First-principles data

1. orthorhombic SnZrPb₂O₆ [Amm2, orthorhombic]: HSE06@PBE computed E_gap 3.39 eV
2. 2H-AlP, [112̄0], [0001] shear strain component = +3.38%: GW (G0W0@LDA) computed smallest direct gap 3.162 eV; vs measured: unstrained AlP (F-43m): smallest direct gap = 3.6 eV (298 K)
3. Li5HfNAs2 [P4/mmm]: r2SCAN meta-GGA formation energy from the elements -0.87 eV atom⁻¹
4. tetragonal SnAlCuMn [P4mm, tetragonal], (001) in-plane biaxial strain of +2.4%: DFT (PBEsol) density of states within about 0.4 eV of the Fermi energy 0.659 states/eV per atom, largest single-site spin moment (m_max) 2.377 Bohr magnetons, total energy per atom referenced to zero strain 5.391 meV atom⁻¹, average of the two in-plane principal stresses (tension taken as positive) 1.156 GPa
5. orthorhombic WSnO₅ [Pmn2₁, orthorhombic]: RPBE electron effective mass m* 0.88 m0
6. Zn4S3Se [P3m1]: PET-OMAD-S (machine-learned potential) average volume per atom 20.0 Å^3/atom
7. tetragonal CoAl [P4/nmm, tetragonal]: RPBE density of states within about 0.2 eV of the Fermi energy 0.756 states/eV per atom, average vF 3.087 10⁵ m/s, spin polarisation of the electronic states near the Fermi level -36.10 %, largest single-site spin moment (m_max) 1.178 Bohr magnetons
8. cubic AlCu₂Ni [F4̄3m, cubic]: DFT (PBE) C11 151.3 GPa, C12 145.9 GPa, C44 109.4 GPa, ν_VRH 0.385
9. cubic Ti₂LaKO₆ [Fm3̄m, cubic]: r2SCAN meta-GGA average volume per atom 11.9 Å^3/atom
10. cubic Cu [Fm3̄m, cubic]: RPBE density of states within about 0.2 eV of the Fermi energy 0.310 states/eV per atom, average vF 10.72 10⁵ m/s
11. rhombohedral ordered Si₀.₅Ge₀.₅ [R3̄m, rhombohedral], uniaxial strain ε = +1.5% along [0001]: GFN1-xTB (tight binding) average volume per atom 23.4 Å^3/atom
12. tetragonal ordered Ge₀.₅Si₂.₅N₄ [I4̄, tetragonal]: HSE06 hybrid DFT computed smallest direct gap 5.269 eV
13. orthorhombic InMo₂Zr₂Te₈ [Imm2, orthorhombic]: DFT (PBE) average volume per atom 29.0 Å^3/atom
14. monoclinic ordered Sn₀.₅Ge₀.₅Sb₂Te₄ [P2/m, monoclinic], +1.5% strain along [100], no Poisson relaxation: HSE06@PBE computed E_gap 0.35 eV
15. CuFe2Co2Ni7 [P-4m2], +2.25% shear strain between [110] and [001]: DFT (PBEsol) ⟨dNN⟩ 2.417 Å, minimum first-shell coordination distance d_min of Cu 2.459 Å, distance from Cu to its farthest first-shell neighbor 2.510 Å
16. monoclinic GeSi₂N₄ [P2₁/m, monoclinic], uniaxial strain ε = +0.5% along [001]: HSE06@PBE computed E_gap 4.96 eV